Computed values

When tetragonal CeRu₂P₂(100) surface (space group I4/mmm, tetragonal) (thickness t = 8.0 Å) is calculated with PBEsol, the vacuum work function is 3.93 eV.